Simulation summary

## RbTbCdTe3 (Cmcm), (130) facet
r²SCAN+rVV10 results
surface formation energy: 0.41 J/m^2

## Li5ReN4 (Pmmn)
r²SCANh results
remark: without LO-TO splitting
top zone-centre optical mode: 983 1/cm

## Ba2PbBiO6 (C2/m)
r2SCAN results
volumetric mass density: 8.06 g/cm^3
energy relative to competing phases: 1 meV atom⁻¹
atomisation energy per atom: 4.56 eV/atom
electronic density of states at the Fermi level N(E_F): 0.09 per eV per atom

## post-spinel NaRu2O4, (100) facet
r2SCAN results
work function: 3.35 eV

## Sr2La2MgZr3O12 (P1)
HSE06 results
computed band gap: 5.28 eV

## Pb2P3O10 (Cm)
r2SCAN results
r.m.s. velocity on the Fermi surface: 1.82 10⁵ m/s

## TaAl2 (Pnma)
r2SCAN results
atomic volume: 16.0 A^3/atom

## MgNi3B4O10 (P1)
r²SCAN+U results
largest local moment: 1.72 Bohr magnetons
volume magnetization μ_0M: 0.00 T
energy advantage of parallel spin alignment over the best alternative arrangement: -3 meV per magnetic atom

## TaRuSb (F-43m)
r²SCAN, quasi-harmonic to first order results
average linear CTE at room temperature (r2SCAN): 5.7 10⁻⁶/K
r²SCAN mean coefficient of linear thermal expansion (CLTE) between 300 and 1000 K: 6.0 10⁻⁶/K
mode-averaged Grüneisen parameter at room temperature calculated with the r²SCAN functional: 1.63
(∂P/∂T)_V at room temperature (r2SCAN): 3.27 MPa/K

## Ba4N2Cl5 (Immm)
r²SCAN, with a whole hole results
absorption cross-section at the first N K-edge peak with a full core hole: 0.626 Mb
N K-edge first-peak energy with a full core hole: 396.93 eV
position of the first maximum in the first derivative of the full-core-hole N K-edge XAS spectrum: 396.5 eV
position of the most intense feature in the nitrogen K-edge spectrum calculated with a full 1s hole: 400.7 eV

## In4Te3 (Pnnm)
derived from AMSET without the carriers' screening of phonons (r²SCAN's bands fitted to HSE06's, with spin-orbit coupling), and from the phonons' Boltzmann equation (r²SCAN+rVV10) results
peak n-type ZT at room temperature with the calculated lattice thermal conductivity: 0.192

## rock-salt YTe (Fm-3m)
r2SCAN results
middle principal plasma frequency normalised by the highest: 1
total solar absorptance of a smooth, flat surface: 42 %
visible light transmission (VLT) at 10 nm film thickness: 78 %
quasi-static Q_LSPR (−ε_1/ε_2) at 800 nm: 2.23
R(800 nm): 76 %
800 nm reflectivity contrast between light polarizations: 0 points